| crystal | space group | theory | bulk modulus [GPa] |
|---|---|---|---|
| ZnGaAlS4 | I-4 | DFT-r2SCAN | 51 |
| Pd$_3$Se$_4$ | Fd$\bar{3}$m | DFT-r2SCAN | 96 |
| hexagonal Tb5CuBi3 | P-62m | r²SCAN+rVV10 | 69 |
| In$_3$Y$_2$Sr | P4/mmm | DFT-r2SCAN | 48 |
| Al$_2$Au$_4$ScY | R$\bar{3}$m | DFT-r2SCAN | 106 |
| Ru$_{15}$Sr$_{16}$O$_{48}$ | P$\bar{1}$ | DFT-r2SCAN | 169 |
| Co$_4$Zr$_4$Si$_7$ | I4/mmm | DFT-r2SCAN | 188 |
| AlFeSr$_2$O$_6$ | Fm$\bar{3}$m | r²SCAN+U | 162 |
| Ga$_3$Zn$_4$AgLa$_2$ | P$\bar{4}$m2 | DFT-r2SCAN | 80 |
| Ti5Ni4Ru | P4/mmm | DFT-r2SCAN | 183 |
| ZnPt$_6$Ti$_5$ | Immm | DFT-r2SCAN | 207 |
| AlNbMn$_2$ | Fm$\bar{3}$m | DFT-r2SCAN | 103 |
| YTaN2 | R-3m | DFT-r2SCAN | 253 |
| SnZr$_2$La | Cmcm | DFT-r2SCAN | 67 |
| CoLaC$_2$ | Amm2 | DFT-r2SCAN | 155 |
| Al$_6$Cu$_3$Sr$_2$ | P$\bar{6}$2m | DFT-r2SCAN | 66 |